Computed values

Formula & System & Method & Remark & Result \\
\hline
disordered RuO$_2$ layer on Ru(0001), with 3.8 OH per nm² (a model of ruthenium's native oxide) & reaction O-H* + Ru(tmm)(CO)3 → O-Ru(CO)3(tmm·H)* (Ru(tmm)(CO)3 = tricarbonyl(trimethylenemethane)ruthenium) at a full inhibitor layer of pyridine (bound by pyridine → pyridine*; 1.9 per nm²), less one molecule per cell,, surface cell area 1.57 nm² & optB88-vdW//r2SCAN+rVV10 & not checked against measurements; its electronic state is in doubt; one patch of a glass that a learned potential made; other bonds change too & final-state energy with products adsorbed, relative to reactants at infinite separation -1.30 eV \\
a-MoO$_3$ surface (4.1 OH nm⁻²) representing the native oxide of molybdenum & reaction Ru(tmm)(CO)3 → Ru(tmm)(CO)2* + CO (Ru(tmm)(CO)3 = tricarbonyl(trimethylenemethane)ruthenium) at a full inhibitor layer of pyridine (bound by pyridine → C5H4N* + H*; 2.0 per nm²), less one molecule per cell,, surface cell area 1.46 nm² & optB88-vdW//r2SCAN+rVV10 & not checked against measurements; from a constrained structure, not a true saddle; one patch of a glass that a learned potential made & transition-state energy referenced to the reactants at infinite separation 0.80 eV; activation energy from the adsorbed state 1.72 eV; inhibitor-induced shift in transition-state energy (inhibited minus uninhibited surface, each at its best site) 0.31 eV \\
bare Cu(111) slab & reaction Hf(NMe2)4 → Hf(NMe2)3* + NMe2* (Hf(NMe2)4 = tetrakis(dimethylamido)hafnium) at a full inhibitor layer of butanoic acid (bound by nPrCOOH → C4H7O2* + ½ H2; 6.1 per nm²), less one molecule per cell,, lateral cell area 1.48 nm², under 10 Pa of gas & transition-state theory on rev-vdW-DF2//r2SCAN+rVV10 & not checked against measurements; a higher saddle may lie on the way; a surface atom is drawn up, over an unknown barrier; an unconfirmed saddle; the inhibitors move aside, over an unknown barrier; the product can fall back, so it assumes a further step that takes 1 s; with estimated vibrations & base-10 logarithm of the per-site net rate in s⁻¹ at 150 °C, assuming no competing reactions -46.8; base-10 logarithm of the per-site net rate in s⁻¹ at 250 °C, assuming no competing reactions -41.4; base-10 logarithm of the per-site net rate in s⁻¹ at 350 °C, assuming no competing reactions -37.7 \\
aminated monoclinic HfO$_2$(001) surface with 3.8 NH$_2$ and 3.8 OH groups per nm² (all in bridging sites) & reaction N-H* + Hf(NMe2)4 → N-Hf(NMe2)3* + HNMe2 (Hf(NMe2)4 = tetrakis(dimethylamido)hafnium), surface cell area 1.06 nm² & HSE06-D3(BJ)//r2SCAN+rVV10 & not checked against measurements; the slab has a lower form & final-state energy with products adsorbed, relative to reactants at infinite separation -1.77 eV; reaction energy including product desorption, relative to the separated reactants -1.38 eV; energy of the separated products relative to the separated reactants, with surface annealing -1.53 eV; product desorption energy 0.38 eV \\
bare Mo(110) slab & reaction MoF6 → MoF4* + F* + F* at a full inhibitor layer of pyridine (bound by pyridine → C5H4N* + ½ H2; 4.6 per nm²), lateral cell area 1.54 nm², under 10 Pa of gas & transition-state theory on r2SCAN+rVV10 & not checked against measurements; each molecule is taken to wait as the bound ion; from a constrained structure, not a true saddle; the inhibitors move aside, over an unknown barrier; the top may be a constrained point on the way into the layer; with estimated vibrations & decadic logarithm of the reverse reaction rate constant, k in s⁻¹, at 400 °C 4.4 \\
a-Si$_3$N$_4$ with 4.3 NH$_2$/nm² and 4.3 NH/nm² & reaction Mo(CO)6 → Mo(CO)5* + CO at a full inhibitor layer of octylphosphonic acid (bound by OctPO3H2 + NH2* → PC8H18O3* + NH3; 4.3 per nm²), less one molecule per cell,, surface cell area 1.16 nm² & r2SCAN+rVV10 & not checked against measurements; a structure isn't fully relaxed; from a constrained structure, not a true saddle; its edge-sharing tetrahedra may be unusually reactive; one patch of a glass that a learned potential made; the reference layer relaxed to a lower form; the slab has a lower form & transition-state energy referenced to the reactants at infinite separation 5.23 eV; activation energy from the adsorbed state 5.72 eV; inhibitor-induced shift in transition-state energy (inhibited minus uninhibited surface, each at its best site) 4.69 eV \\
bare (100) face of TiN & reaction SiH3(NSi2H6) → SiH3* + NSi2H6* at a full inhibitor layer of butanethiol (bound by BuSH → C4H9S* + ½ H2; 5.6 per nm²), lateral cell area 1.78 nm², under 10 Pa of gas & transition-state theory on rev-vdW-DF2//r2SCAN+rVV10 & not checked against measurements; from a constrained structure, not a true saddle; the final products' energy is unknown; the inhibitors move aside, over an unknown barrier; the reference layer relaxed to a lower form; with estimated vibrations & base-10 logarithm of the per-site net rate in s⁻¹ at 150 °C, assuming no competing reactions -57.9; base-10 logarithm of the per-site net rate in s⁻¹ at 250 °C, assuming no competing reactions -47.5; base-10 logarithm of the per-site net rate in s⁻¹ at 350 °C, assuming no competing reactions -40.4 \\
bare W(110) slab & reaction [C4H9S]* + Hf(NEtMe)4 → NEtMe* + [C4H9S]Hf(NEtMe)3 (Hf(NEtMe)4 = tetrakis(ethylmethylamido)hafnium) at a full inhibitor layer of butanethiol (bound by BuSH → C4H9S* + ½ H2; 6.1 per nm²), lateral cell area 1.48 nm², under 10 Pa of gas & transition-state theory on r2SCAN+rVV10 & not checked against measurements; an inhibitor lifts off the surface, over an unknown barrier; from a constrained structure, not a true saddle; the final products' energy is unknown; with estimated vibrations & base-10 logarithm of the per-site net rate in s⁻¹ at 150 °C, assuming no competing reactions -112.8; base-10 logarithm of the per-site net rate in s⁻¹ at 250 °C, assuming no competing reactions -92.6; base-10 logarithm of the per-site net rate in s⁻¹ at 350 °C, assuming no competing reactions -78.9 \\